Computed values

SrRuIrAs₂ (space group I4̄m2), in the unit cell of BaRuIrAs₂ / HSE06 / density of states within about 0.2 eV of the Fermi level: 0.311 states/eV per atom
In2Te (space group Cmcm), +2% biaxial strain in the (100) plane / optB88-vdW / density of states within about 0.2 eV of the Fermi level: 0.401 states/eV per atom